## TaW2 (111) (space group Fmmm)
r²SCAN+rVV10 results
surface energy: 3.94 J/m2